| Crystal | Space group | Functional | Mean spins with what they induce (Cu) [μB] |
|---|---|---|---|
| PtCuBa2O6 | P-3m1, No. 164 | r2SCAN | 1.17 |